Simulation summary

Q: What does DFT (r2SCAN) give for Ba3O2(AsO4) (space group Cmc2_1)?
A: The magnetization M is 0.10 μ_B/atom.

Q: What does DFT (r2SCAN) give for Y2PdSn2 (space group C2/m)?
A: The magnetization M is 0.10 μ_B/atom.

Q: What does DFT (r2SCAN) give for Sc2Ni3Pt3 (space group Pmmm)?
A: The magnetization M is 0.16 μ_B/atom.

Task: estimate the r2SCAN+U result for Fe2Cr3O12 (space group Pbcn).
Answer: magnetization M 0.00 μ_B/atom

Task: estimate the r2SCAN+U result for Li4PbCoO6 (space group C2).
Answer: magnetization M 0.00 μ_B/atom

Task: estimate the DFT (r2SCAN) result for YTaCo (space group P4/nmm).
Answer: magnetization M 0.00 μ_B/atom

Task: estimate the DFT (r2SCAN) result for La2PuTaN5 (space group Cmc21).
Answer: magnetization M 0.44 μ_B/atom

Q: What does DFT (r2SCAN) give for Ce2UN4 (space group Pbam)?
A: The magnetization M is 0.29 μ_B/atom.

Task: estimate the DFT (r2SCAN) result for Co5Ge3 (space group Cmmm).
Answer: magnetization M 0.00 μ_B/atom

Task: estimate the DFT (r2SCAN) result for Cr2S3 (space group P2_1/m).
Answer: magnetization M 0.00 μ_B/atom

Q: What does r2SCAN+rVV10 give for Ba12P6N (space group R-3)?
A: The magnetization M is 0.15 μ_B/atom.

Q: What does r2SCAN+rVV10 give for CsAuUS3 (space group Cmcm)?
A: The magnetization M is 0.33 μ_B/atom.

Task: estimate the r2SCAN+rVV10 result for YbCd(OH)2Br2 (space group P3m1).
Answer: magnetization M 0.02 μ_B/atom

Q: What does DFT (r2SCAN) give for Ba2ReO3N (space group Cmcm)?
A: The magnetization M is 0.07 μ_B/atom.

Task: estimate the DFT (r2SCAN) result for Ni5RuZn4 (space group P4/mmm).
Answer: magnetization M 0.06 μ_B/atom

Task: estimate the r2SCAN+rVV10 result for K2SrNpS4 (space group P2/m).
Answer: magnetization M 0.38 μ_B/atom

Task: estimate the r2SCAN+rVV10 result for C20H16Br2CuN8S2 (space group P-1).
Answer: magnetization M 0.02 μ_B/atom

Task: estimate the DFT (r2SCAN) result for Ni3Au4 (space group I4/mmm).
Answer: magnetization M 0.17 μ_B/atom

Q: What does DFT (r2SCAN) give for ZrBe (space group Cmcm)?
A: The magnetization M is 0.00 μ_B/atom.

Q: What does DFT (r2SCAN) give for TiNbP2 (space group P-3m1)?
A: The magnetization M is 0.00 μ_B/atom.

Q: What does DFT (r2SCAN) give for VPtSi (space group P63/mmc)?
A: The magnetization M is 0.00 μ_B/atom.

Task: estimate the DFT (r2SCAN) result for Sc4Hf2Zr (space group Immm).
Answer: magnetization M 0.15 μ_B/atom

Task: estimate the r2SCAN+U result for Sr10Fe10O27 (space group Pmm2).
Answer: magnetization M 0.14 μ_B/atom

Q: What does r2SCAN+U give for Bi17W3O33 (space group P1)?
A: The magnetization M is 0.02 μ_B/atom.